Formula & Space group & Case & Method & Remark & top zone-centre optical mode [cm^-1] \\
\hline
tetragonal ZrZnGa$_2$ & P4/mmm & at 1.5 GPa & DFT-PBEsol & without LO-TO splitting & 249 \\
Ga2Al2P3Sb & R3m & +4.5% shear strain between [0001] and [1-100] & DFT-PBEsol & without LO-TO splitting & 433 \\
NaCl-type chromium monocarbide & - & -0.8% biaxial strain in the (110) plane & SOGGA & without LO-TO splitting & 527 \\
orthorhombic In$_2$H$_2$I$_3$Br & Fmm2 & - & DFT-PBEsol & without LO-TO splitting & 1168 \\